Simulation summary

perturbation theory (r2SCAN) run on orthorhombic BiAuSe (space group #29) finished: high-frequency dielectric constant ε_∞ used in the AMSET calculation = 19.4
perturbation theory (r2SCAN) run on pseudowollastonite-type SrGeO3 finished: high-frequency dielectric constant ε_∞ used in the AMSET calculation = 2.9
perturbation theory (r2SCAN) run on Ga2GeS (space group I-42d) finished: high-frequency dielectric constant ε_∞ used in the AMSET calculation = 11.0
perturbation theory (r2SCAN) run on kawazulite (Bi2Te2Se) finished: high-frequency dielectric constant ε_∞ used in the AMSET calculation = 19.8
perturbation theory (r2SCAN) run on HgGa4As4Se (space group R3m) finished: high-frequency dielectric constant ε_∞ used in the AMSET calculation = 11.8
perturbation theory (r2SCAN) run on monoclinic YCu2ScTe4 (space group #10) finished: high-frequency dielectric constant ε_∞ used in the AMSET calculation = 11.6
perturbation theory (r2SCAN) run on hexagonal ScInO3 (space group #185) finished: high-frequency dielectric constant ε_∞ used in the AMSET calculation = 4.4
perturbation theory (r2SCAN) run on orthorhombic FeSi2 finished: high-frequency dielectric constant ε_∞ used in the AMSET calculation = 21.0
perturbation theory (r2SCAN) run on monoclinic Al2Te2Se (space group #9) finished: high-frequency dielectric constant ε_∞ used in the AMSET calculation = 6.4
perturbation theory (r2SCAN+U) run on trigonal Sc2MoO6 (space group #150), temperature: 900, bands: hse06, carriers: electrons, doping: 19 finished: high-frequency dielectric constant ε_∞ used in the AMSET calculation = 5.3
perturbation theory (r2SCAN) run on monoclinic CuBeGaSe3 (space group #8) finished: high-frequency dielectric constant ε_∞ used in the AMSET calculation = 7.7
perturbation theory (r2SCAN) run on Cu2BeSnS4 (space group I-42m) finished: high-frequency dielectric constant ε_∞ used in the AMSET calculation = 8.9
perturbation theory (r2SCAN) run on rhombohedral CaPb3Te4 (space group #166), temperature: 600, bands: hse06, carriers: holes, doping: 19 finished: high-frequency dielectric constant ε_∞ used in the AMSET calculation = 14.3
perturbation theory (r2SCAN) run on MgCd2ZnTe4 (space group I-4) finished: high-frequency dielectric constant ε_∞ used in the AMSET calculation = 6.8
perturbation theory (r2SCAN+U) run on CuTaO3 (space group C2/m) finished: high-frequency dielectric constant ε_∞ used in the AMSET calculation = 4.6
perturbation theory (r2SCAN) run on tetragonal ordered ZnSn0.5Si0.5As2 (space group #82) finished: high-frequency dielectric constant ε_∞ used in the AMSET calculation = 12.1
perturbation theory (r2SCAN) run on orthorhombic In4Se3 (space group #58), temperature: 600, bands: hse06, carriers: electrons, doping: 19 finished: high-frequency dielectric constant ε_∞ used in the AMSET calculation = 13.0
perturbation theory (r2SCAN) run on monoclinic Ba2SiTe4 (space group #11) finished: high-frequency dielectric constant ε_∞ used in the AMSET calculation = 6.5
perturbation theory (r2SCAN) run on AgZn3InS5 (space group P1) finished: high-frequency dielectric constant ε_∞ used in the AMSET calculation = 5.8
perturbation theory (r2SCAN) run on rhombohedral Lu6UO12 finished: high-frequency dielectric constant ε_∞ used in the AMSET calculation = 4.3
perturbation theory (r2SCAN) run on monoclinic Cu2SiTe3 (space group #9) finished: high-frequency dielectric constant ε_∞ used in the AMSET calculation = 14.6
perturbation theory (r2SCAN) run on tetragonal ordered Mg0.25Hg0.25Cd0.5Te (space group #121) finished: high-frequency dielectric constant ε_∞ used in the AMSET calculation = 7.5
perturbation theory (r2SCAN) run on Na5CuI4 (space group I4/mmm), temperature: 300, bands: hse06, carriers: holes, doping: 19 finished: high-frequency dielectric constant ε_∞ used in the AMSET calculation = 3.9
perturbation theory (r2SCAN) run on tetragonal LiCuIn2Se4 (space group #82) finished: high-frequency dielectric constant ε_∞ used in the AMSET calculation = 7.6
perturbation theory (r2SCAN) run on orthorhombic ordered Ga0.2Al0.8Sb (space group #44) finished: high-frequency dielectric constant ε_∞ used in the AMSET calculation = 11.0
perturbation theory (r2SCAN) run on Ag2ZnSiTe3S (space group Cm) finished: high-frequency dielectric constant ε_∞ used in the AMSET calculation = 8.6
perturbation theory (r2SCAN) run on orthorhombic BaAg4Se3 (space group #63) finished: high-frequency dielectric constant ε_∞ used in the AMSET calculation = 9.7
perturbation theory (r2SCAN) run on Hg3SeF4 (space group Cc) finished: high-frequency dielectric constant ε_∞ used in the AMSET calculation = 4.3
perturbation theory (r2SCAN) run on Ba3P14 (space group P21/c) finished: high-frequency dielectric constant ε_∞ used in the AMSET calculation = 6.7
perturbation theory (r2SCAN) run on tetragonal Ag2AlBSe4 (space group #82) finished: high-frequency dielectric constant ε_∞ used in the AMSET calculation = 7.0
perturbation theory (r2SCAN) run on tetragonal Na2MgGeTe4 (space group #121) finished: high-frequency dielectric constant ε_∞ used in the AMSET calculation = 7.5
perturbation theory (r2SCAN) run on tetragonal RbInTe2 (space group #140) finished: high-frequency dielectric constant ε_∞ used in the AMSET calculation = 6.4